When YCu$_{2}$ScTe$_{4}$ (space group P2/m) is calculated with r2SCAN+rVV10 shifted to the HSE06 gap, the principal refractive index at 589 nm (17° from a) is 3.72, the refractive index n for 589 nm light polarised at 19° to the c axis is 4.19 and the index of refraction along b at a wavelength of 589 nm is 4.57.
We ran r2SCAN+rVV10 shifted to the HSE06 gap on SrAu2Te2 (space group I41/amd) and found that its ordinary index n$_{o}$ at 589 nm (E ⊥ c) is 2.91 and its refractive index n in the crystallographic c direction at λ = 589 nm is 3.27.
We ran r2SCAN shifted to the HSE06 gap on BaCu$_{2}$GeS$_{4}$ (space group P3$_{1}$21) and found that its ordinary index n$_{o}$ at 589 nm (E ⊥ c) is 2.75 and its refractive index n in the crystallographic c direction at λ = 589 nm is 2.72.
When Rb2SrUTe4 (space group P2/m) is calculated with r2SCAN+rVV10 shifted to the HSE06 gap, the refractive index n for 589 nm light polarised at 37° to the c axis is 2.37, the principal refractive index at 589 nm (19° from a) is 2.61 and the index of refraction along b at a wavelength of 589 nm is 2.63.
We ran r2SCAN+rVV10 shifted to the HSE06 gap on C7H3AgN2O6 (space group #14) and found that its index of refraction along b at a wavelength of 589 nm is 1.86, its principal refractive index at 589 nm (31° from a) is 2.01 and its refractive index n for 589 nm light polarised at 36° to the c axis is 2.18.
We ran r2SCAN+rVV10 shifted to the HSE06 gap on CsSbH2Br8 (space group P-1) and found that its principal refractive index at 589 nm (47° from a) is 1.98, its refractive index n for 589 nm light polarised at 27° to the c axis is 2.05 and its 589 nm refractive index along an indicatrix axis inclined at 37° to b is 2.19.
We ran r2SCAN+rVV10 shifted to the HSE06 gap on CuSb2F8 (space group C2/m) and found that its refractive index n for 589 nm light polarised at 43° to the c axis is 1.63, its index of refraction along b at a wavelength of 589 nm is 1.66 and its principal refractive index at 589 nm (26° from a) is 1.81.
When Nb$_{3}$SeIBr$_{3}$Cl$_{3}$ (space group P3m1) is calculated with r2SCAN+rVV10 shifted to the HSE06 gap, the ordinary index n$_{o}$ at 589 nm (E ⊥ c) is 2.37 and the refractive index n in the crystallographic c direction at λ = 589 nm is 2.64.
When Cs$_{2}$FeCrS$_{4}$ (space group Fddd) is calculated with r2SCAN+rVV10 shifted to the HSE06 gap, the n (E ∥ a, λ = 589 nm) is 2.82, the index of refraction along b at a wavelength of 589 nm is 2.24 and the refractive index n in the crystallographic c direction at λ = 589 nm is 2.25.
When K$_{2}$SmPuTe$_{4}$ (space group P2/m) is calculated with r2SCAN+rVV10 shifted to the HSE06 gap, the refractive index n for 589 nm light polarised almost normal to the a–b plane is 2.46, the principal refractive index at 589 nm (5° from a) is 2.81 and the index of refraction along b at a wavelength of 589 nm is 2.95.
We ran r2SCAN+U shifted to the HSE06 gap on Sr$_{4}$NiTaO$_{8}$ (space group Cmmm) and found that its n (E ∥ a, λ = 589 nm) is 2.31, its index of refraction along b at a wavelength of 589 nm is 2.28 and its refractive index n in the crystallographic c direction at λ = 589 nm is 2.31.
When Na$_{2}$SrUTe$_{4}$ (space group I$\bar{4}$m2) is calculated with r2SCAN+rVV10 shifted to the HSE06 gap, the ordinary index n$_{o}$ at 589 nm (E ⊥ c) is 2.76 and the refractive index n in the crystallographic c direction at λ = 589 nm is 3.09.
When ordered Ga$_{0.5}$Al$_{0.5}$VO$_{3}$ (space group R3) is calculated with r2SCAN+U shifted to the HSE06 gap, the ordinary index n$_{o}$ at 589 nm (E ⊥ c) is 2.12 and the refractive index n in the crystallographic c direction at λ = 589 nm is 2.08.
We ran r2SCAN+U+rVV10 shifted to the HSE06 gap on CsZn2CrBr8 (space group R-3) and found that its ordinary index n$_{o}$ at 589 nm (E ⊥ c) is 2.11 and its refractive index n in the crystallographic c direction at λ = 589 nm is 2.15.
When TlMnBr$_{3}$ (space group Pnma) is calculated with r2SCAN+U+rVV10 shifted to the HSE06 gap, the n (E ∥ a, λ = 589 nm) is 2.21, the index of refraction along b at a wavelength of 589 nm is 2.20 and the refractive index n in the crystallographic c direction at λ = 589 nm is 2.20.
When Ca$_{7}$H$_{12}$At$_{2}$ (space group P$\bar{6}$) is calculated with r2SCAN shifted to the HSE06 gap, the ordinary index n$_{o}$ at 589 nm (E ⊥ c) is 2.23 and the refractive index n in the crystallographic c direction at λ = 589 nm is 2.19.